Computed values

We ran r2SCAN on r2SCAN+rVV10 geometries on a surface W atom (bonded to O and 10 W, and to O and Mo of the adsorbate; 1.2 Å below the adsorbate-free surface's top heavy atom) beside reacted MoO2Cl2 (split into ClMoO2 (on W) and Cl (on W)) on W(110), with half a layer of O in threefold hollows (2×1) (coverage 0.88 per nm²) (remark: other products may be lower) and found that its initial-state Bader charge of W (no core hole) is 0.58 e and its final-state partial charge on W from Bader analysis, including the charge of the core hole is 0.00 e.